First-principles data

[r2SCAN+rVV10] α-cristobalite SiO2(101) with 4.9 single silanols per nm², etch step (*O)3Si(SH) + HCl(g) → (*O)3SiCl + H2S(g) (HCl replacing SH), 1.63 nm² cell (remark: the saddle covers only a later part of the step): vibrational zero-point correction to ΔE‡ with respect to the pre-reaction adsorption complex = 0.03 eV, zero-point energy correction to the TS energy with respect to the isolated reactants = 0.07 eV
[r2SCAN+rVV10] Si(111), with one H on each top Si atom, etch step (*Si)SiCl3 + HCl(g) → *SiH + SiCl4(g) (HCl breaking the last Si-Si back bond; once the site has reacted with 2 HCl), 1.15 nm² cell (remark: other bonds change too): change in zero-point energy from the adsorbed state to the transition state = -0.04 eV, ZPE correction to the transition-state energy (vs. separated reactants) = -0.01 eV
[r2SCAN+rVV10] anatase TiO₂(001) ALD starting surface with 4.7 terminal hydroxyls (OH) per nm², reaction (O)2TiCl2* + H2O → (O)2TiCl(OH)* + HCl (co-reactant's ligand exchange; following O-H* + TiCl4 → O-TiCl3* + HCl and then O-H* + O-TiCl3* → (O)2TiCl2* + HCl; the grafted Ti is bonded to two O of the surface), 1.28 nm² slab cell: ΔE_ZPE of the intrinsic activation barrier (adsorbed state → TS) = -0.09 eV, ZPE correction to the transition state energy, referenced to the separated reactants = 0.03 eV, ΔZPE_ads before reaction = 0.12 eV, zero-point energy correction to the reaction energy from the separated reactants to the separated products = -0.06 eV
[r2SCAN+rVV10] pristine amorphous HfO₂ surface, etch step CH3F(g) → CH3 (on 1 O) + F (on 1 Hf) (CH3F breaking its C-F bond), lateral cell area of 1.19 nm² (remark: one patch of a glass that a learned potential made): change in zero-point energy from the adsorbed state to the transition state = -0.06 eV, ZPE correction to the transition-state energy (vs. separated reactants) = 0.00 eV, zero-point energy correction to the pre-reaction adsorption energy = 0.06 eV, ZPE(product) − ZPE(separated reactants) = 0.05 eV